Calculated properties

1. gaseous SiHMeCl2⁻, doublet, anion of: dichloro(methyl)silane: ωB97X-D3(BJ) (remark: the ion is at best metastable) Hirshfeld charge q(Si) 0.10 e, Hirshfeld partial charge on the terminal hydrogen bound to the central silicon -0.11 e, sum of Hirshfeld atomic charges over the CH3 ligand -0.20 e, charge on each chlorine atom by Hirshfeld partitioning -0.40 e, Hirshfeld spin population on the Si atom 0.62, Hirshfeld ρ_s of the terminal H at the central Si 0.03
2. gaseous SiI⁻, triplet, anion of: iodosilylidyne radical: ωB97X-D3(BJ) Hirshfeld charge q(Si) -0.57 e, Hirshfeld charge q(I) -0.43 e, Hirshfeld spin population on the Si atom 1.81, Hirshfeld spin population on the I atom 0.19
3. gaseous Si(NMe2)4⁺, doublet, cation of: tetrakis(dimethylamino)silane: ωB97X-D3(BJ) Hirshfeld charge q(Si) 0.50 e, least positive Hirshfeld partial charge on a dimethylamido (NMe2) ligand 0.01 e, max. Hirshfeld charge per NMe₂ ligand 0.24 e, Hirshfeld spin population on the Si atom 0.01, lowest integrated Hirshfeld spin density on a dimethylamido (NMe2) ligand 0.00, highest sum of Hirshfeld atomic spin populations over one dimethylamido ligand 0.50
4. gaseous SiMe3(CH2tBu)⁺, doublet, cation of: trimethyl(neopentyl)silane: ωB97X-D3(BJ) Hirshfeld charge q(Si) 0.49 e, q_Hirshfeld per Me ligand 0.03 e, Hirshfeld charge on the neopentyl ligand 0.44 e, Hirshfeld spin population on the Si atom 0.18, Hirshfeld spin density on each methyl ligand 0.05, Hirshfeld spin population on the neopentyl ligand 0.70
5. gaseous SiF2(OiPr)⁺, singlet, cation of: difluoro(isopropoxo)silicon: ωB97X-D3(BJ) Hirshfeld charge q(Si) 0.97 e, charge on each fluorine atom by Hirshfeld partitioning -0.09 e, sum of Hirshfeld atomic charges over the isopropoxido ligand 0.20 e
6. gaseous Si(allyl)F3⁻, doublet, anion of: (allyl)trifluorosilane: ωB97X-D3(BJ) (remark: the ion is at best metastable) Hirshfeld charge q(Si) 0.40 e, net charge on the allyl group from Hirshfeld population analysis -0.56 e, algebraically smallest Hirshfeld charge of an individual fluorine atom -0.31 e, highest net charge on an individual fluorine atom from Hirshfeld population analysis -0.27 e, Hirshfeld spin population on the Si atom 0.07, Hirshfeld spin population on the allyl ligand 0.90
7. gaseous Si(vinyl)Cl⁺, doublet, cation of: chloro(vinyl)silicon: ωB97X-D3(BJ) Hirshfeld charge q(Si) 0.66 e, Hirshfeld charge of the vinyl ligand 0.24 e, Hirshfeld charge q(Cl) 0.10 e, Hirshfeld spin population on the Si atom 0.70, Hirshfeld ρ_spin(vinyl) 0.17, Hirshfeld spin population on the Cl atom 0.13
8. gaseous SiF2(OEt)⁺, singlet, cation of: ethoxodifluorosilicon: ωB97X-D3(BJ) Hirshfeld charge q(Si) 1.00 e, charge on each fluorine atom by Hirshfeld partitioning -0.09 e, q_Hirshfeld(OEt) 0.17 e
9. gaseous SiH(NCO)⁺, doublet, cation of: hydrido(isocyanato)silicon: ωB97X-D3(BJ) Hirshfeld charge q(Si) 0.83 e, Hirshfeld charge q(H) 0.05 e, Hirshfeld charge on the isocyanato ligand 0.12 e, Hirshfeld spin population on the Si atom 0.71, Hirshfeld spin population on the H atom 0.15, Hirshfeld spin population on the isocyanato ligand 0.14
10. gaseous SiMeI⁻, doublet, anion of: iodo(methyl)silicon: ωB97X-D3(BJ) Hirshfeld charge q(Si) -0.31 e, sum of Hirshfeld atomic charges over the CH3 ligand -0.28 e, Hirshfeld charge q(I) -0.41 e, Hirshfeld spin population on the Si atom 0.82, Hirshfeld-partitioned spin population of the methyl fragment 0.10, Hirshfeld spin population on the I atom 0.08
11. gaseous SiH(OMe)⁺, doublet, cation of: hydrido(methoxo)silicon: ωB97X-D3(BJ) Hirshfeld charge q(Si) 0.82 e, Hirshfeld partial charge on the terminal hydrogen bound to the central silicon 0.05 e, sum of Hirshfeld atomic charges over the OCH3 ligand 0.13 e, Hirshfeld spin population on the Si atom 0.70, Hirshfeld ρ_s of the terminal H at the central Si 0.17, OCH3 group spin population (Hirshfeld) 0.13
12. gaseous SiClBrI, name: bromochloroiodosilyl radical: ωB97X-D3(BJ) Hirshfeld charge q(Si) 0.22 e, Hirshfeld charge q(Cl) -0.10 e, Hirshfeld charge q(Br) -0.08 e, Hirshfeld charge q(I) -0.04 e, Hirshfeld spin population on the Si atom 0.61, Hirshfeld spin population on the Cl atom 0.10
13. gaseous SiI(NMe2)⁺, doublet, cation of: (dimethylamido)iodosilicon: ωB97X-D3(BJ) Hirshfeld charge q(Si) 0.54 e, Hirshfeld charge q(I) 0.24 e, Hirshfeld charge on the NMe2 ligand 0.22 e, Hirshfeld spin population on the Si atom 0.67, Hirshfeld spin population on the I atom 0.25, Hirshfeld spin density on the NMe2 ligand 0.08
14. gaseous Si(OEt)2, name: diethoxosilicon: ωB97X-D3(BJ) Hirshfeld charge q(Si) 0.27 e, Hirshfeld charge on each ethoxo ligand -0.13 e
15. gaseous Si(OMe)3(OAc)⁻, doublet, anion of: (acetato)trimethoxysilane: ωB97X-D3(BJ) (remark: the ion is at best metastable) Hirshfeld charge q(Si) 0.50 e, Hirshfeld charge of the least positive methoxo (OCH₃) ligand -0.30 e, highest Hirshfeld charge on a methoxy ligand -0.27 e, Hirshfeld charge on the acetato ligand -0.67 e, Hirshfeld spin population on the Si atom 0.04, min. Hirshfeld spin population of one OCH3 group 0.00
16. gaseous SiF2(NiPr2)⁺, singlet, cation of: (diisopropylamido)difluorosilicon: ωB97X-D3(BJ) Hirshfeld charge q(Si) 0.70 e, charge on each fluorine atom by Hirshfeld partitioning -0.13 e, Hirshfeld charge on the diisopropylamido ligand 0.56 e
17. gaseous Si(CF3)Cl3⁺, doublet, cation of: trichloro(trifluoromethyl)silane: ωB97X-D3(BJ) Hirshfeld charge q(Si) 0.45 e, CF3 Hirshfeld charge 0.32 e, charge on each chlorine atom by Hirshfeld partitioning 0.08 e, Hirshfeld spin population on the Si atom 0.14, Hirshfeld spin population of the trifluoromethyl group 0.69, Hirshfeld N_α − N_β for each Cl atom 0.06
18. gaseous SiH2(NHtBu), name: (tert-butylamido)dihydridosilicon: ωB97X-D3(BJ) Hirshfeld charge q(Si) 0.20 e, q_Hirshfeld of each terminal H on the central Si -0.08 e, Hirshfeld charge on the tert-butylamido ligand -0.03 e, Hirshfeld spin population on the Si atom 0.70, unpaired spin population on each terminal H of the central Si from Hirshfeld analysis 0.05, Hirshfeld spin population on the tert-butylamido ligand 0.18
19. gaseous SiPhCl2⁻, singlet, anion of: dichloro(phenyl)silicon: ωB97X-D3(BJ) Hirshfeld charge q(Si) -0.03 e, Hirshfeld charge on the phenyl ligand -0.36 e, charge on each chlorine atom by Hirshfeld partitioning -0.30 e
20. gaseous SiMe2Br2⁺, doublet, cation of: dibromodimethylsilane: ωB97X-D3(BJ) Hirshfeld charge q(Si) 0.44 e, q_Hirshfeld per Me ligand 0.06 e, charge on each bromine atom by Hirshfeld partitioning 0.22 e, Hirshfeld spin population on the Si atom 0.01, Hirshfeld spin density on each methyl ligand 0, Hirshfeld N_α − N_β for each Br atom 0.50
21. gaseous SiFClI2⁺, doublet, cation of: chlorofluorodiiodosilane: ωB97X-D3(BJ) Hirshfeld charge q(Si) 0.42 e, Hirshfeld charge q(F) -0.13 e, Hirshfeld charge q(Cl) 0.04 e, charge on each iodine atom by Hirshfeld partitioning 0.34 e, Hirshfeld spin population on the Si atom 0.01, Hirshfeld spin population on the F atom 0.00
22. gaseous Si(CH2Ph)F3⁺, doublet, cation of: (benzyl)trifluorosilane: ωB97X-D3(BJ) Hirshfeld charge q(Si) 0.65 e, Hirshfeld charge on the benzyl ligand 0.83 e, charge on each fluorine atom by Hirshfeld partitioning -0.15 e, Hirshfeld spin population on the Si atom 0.05, Hirshfeld spin population on the benzyl ligand 0.94, Hirshfeld N_α − N_β for each F atom 0.01
23. gaseous SiF3(OPh), name: trifluoro(phenoxy)silane: ωB97X-D3(BJ) Hirshfeld charge q(Si) 0.65 e, charge on each fluorine atom by Hirshfeld partitioning -0.18 e, Hirshfeld charge on the phenoxo ligand -0.10 e
24. gaseous SiMe(OMe)3⁺, doublet, cation of: trimethoxy(methyl)silane: ωB97X-D3(BJ) Hirshfeld charge q(Si) 0.59 e, sum of Hirshfeld atomic charges over the CH3 ligand 0.06 e, Hirshfeld charge of the least positive methoxo (OCH₃) ligand -0.03 e, highest Hirshfeld charge on a methoxy ligand 0.19 e, Hirshfeld spin population on the Si atom 0.01, Hirshfeld-partitioned spin population of the methyl fragment 0.00
25. gaseous SiI(OMe)2, name: iododimethoxosilicon: ωB97X-D3(BJ) Hirshfeld charge q(Si) 0.36 e, Hirshfeld charge q(I) -0.11 e, q_Hirshfeld per OCH₃ ligand -0.13 e, Hirshfeld spin population on the Si atom 0.62, Hirshfeld spin population on the I atom 0.19, Hirshfeld spin population ρ_s of each OCH₃ ligand 0.09
26. gaseous SiH2Ph, name: dihydrido(phenyl)silicon: ωB97X-D3(BJ) Hirshfeld charge q(Si) 0.22 e, q_Hirshfeld of each terminal H on the central Si -0.07 e, Hirshfeld charge on the phenyl ligand -0.07 e, Hirshfeld spin population on the Si atom 0.78, unpaired spin population on each terminal H of the central Si from Hirshfeld analysis 0.04, Hirshfeld spin population on the phenyl ligand 0.14
27. gaseous SiH3(NHtBu)⁺, doublet, cation of: (tert-butylamino)silane: ωB97X-D3(BJ) Hirshfeld charge q(Si) 0.47 e, q_Hirshfeld of each terminal H on the central Si -0.03 e, Hirshfeld charge on the tert-butylamido ligand 0.61 e, Hirshfeld spin population on the Si atom 0.04, unpaired spin population on each terminal H of the central Si from Hirshfeld analysis 0, Hirshfeld spin population on the tert-butylamido ligand 0.91
28. gaseous SiMe3(SMe)⁺, doublet, cation of: (methanethiolato)trimethylsilane: ωB97X-D3(BJ) Hirshfeld charge q(Si) 0.43 e, q_Hirshfeld per Me ligand 0.01 e, Hirshfeld charge on the methanethiolato ligand 0.53 e, Hirshfeld spin population on the Si atom 0.03, Hirshfeld spin density on each methyl ligand 0.03, Hirshfeld spin population on the methanethiolato ligand 0.93
29. gaseous Si(NH2)(OMe), name: amido(methoxo)silicon: ωB97X-D3(BJ) Hirshfeld charge q(Si) 0.24 e, Hirshfeld charge on the NH2 ligand -0.07 e, sum of Hirshfeld atomic charges over the OCH3 ligand -0.17 e
30. gaseous SiF2ClI⁺, doublet, cation of: chlorodifluoroiodosilane: ωB97X-D3(BJ) Hirshfeld charge q(Si) 0.58 e, charge on each fluorine atom by Hirshfeld partitioning -0.13 e, Hirshfeld charge q(Cl) 0.07 e, Hirshfeld charge q(I) 0.61 e, Hirshfeld spin population on the Si atom 0.02, Hirshfeld N_α − N_β for each F atom 0.00
31. gaseous Si(OH)3(OEt)⁺, doublet, cation of: ethoxytrihydroxysilane: ωB97X-D3(BJ) Hirshfeld charge q(Si) 0.66 e, partial charge per OH ligand by Hirshfeld partitioning -0.06 e, q_Hirshfeld(OEt) 0.52 e, Hirshfeld spin population on the Si atom 0.02, minimum Hirshfeld spin population ρ_s of an individual OH ligand 0.00, maximum spin population on an individual hydroxide ligand from Hirshfeld analysis 0.01
32. gaseous SiHF2I⁺, doublet, cation of: difluoroiodosilane: ωB97X-D3(BJ) Hirshfeld charge q(Si) 0.64 e, Hirshfeld charge q(H) 0.01 e, charge on each fluorine atom by Hirshfeld partitioning -0.13 e, Hirshfeld charge q(I) 0.61 e, Hirshfeld spin population on the Si atom 0.02, Hirshfeld spin population on the H atom 0.00